DFT results

Within r2SCAN+rVV10, (I2)(AsF6) (space group C2/m) is found to have a shortest As–F bond length of 1.72 Å and a shortest I–I bond length of 2.60 Å. Within r2SCAN+rVV10, Co1 Pt2 Se6 (space group C2/m) (remark: elastically unstable) is found to have a stiffness matrix element C46 of 6.4 GPa. P1 S1 U1 (space group P4/nmm) was studied in DFT (r2SCAN), where its Drude plasma energy ħΩ_p equals 3.94 eV, its Fermi velocity v_F (rms) equals 5.41 ×10⁵ m/s, its λ × ρ_0 equals 25.8 ×10⁻¹⁶ Ω m², its minimum unscreened plasma frequency equals 0.64 eV, its maximum Drude plasma frequency equals 4.80 eV and its resistivity scaling figure of merit ρλ for the best axis equals 17.6 ×10⁻¹⁶ Ω m². Within DFT (r2SCAN), In1 Rh2 V1 (space group P4/mmm) is found to have a shortest Rh–V bond length of 2.60 Å and a shortest Rh–In bond length of 2.84 Å.